When FeBiBr (space group Pmn21, no. 31) is calculated with SevenNet-l3i5 (machine-learned potential) (remark: without LO-TO splitting), the top optical phonon is 255 cm⁻¹.
When ordered Hf0.25Zr0.5Ti0.25Se2 (space group Amm2, no. 38) is calculated with PBE (remark: doubtful: it includes the strain energy of another functional's geometry), the energy of formation is -1.15 eV per atom.
When ordered PbHf0.5Ti0.5O3 (space group R3m, no. 160) is calculated with PBEsol+U, the hole mass (harmonic mean over directions) is 0.536 m_e.
When Zr2NbN3 (space group P-3m1) is calculated with PET-OMat-S (machine-learned potential), the energy of formation is -1.53 eV per atom.